Calculated properties

A substitutional Cr impurity at the Ti site (Cr_{Ti}) in LiNbO3-type TiZnO3 [R3c, #161] (1 of 8 replaced) was studied in HSE, where its substitution energy equals 4.37 eV.
A neutral I-on-Pb antisite (8-fold site) in Pb4F7I [Cmcm] (24-atom cell) was studied in HSE (remark: doubtful: the cell's symmetry or starting geometry may have kept it from a lower structure), where its mean outward shift of the defect site's first shell of neighbours equals 0.051 Å and its largest shift of a host atom equals 0.089 Å.